BEEF-vdW on rescaled rev-vdW-DF2 geometries gives substitutional Zr at a site 2.1 Å below the Cu(111) surface (remark: the same calculation in rev-vdW-DF2 missed its lab check on pure metals) a substitution energy (Zr taken from solid Zr, Cu returned to solid Cu) of 0.36 eV and a segregation energy (from the like site 4.1 Å deep, negative if this site is favored) of -0.09 eV.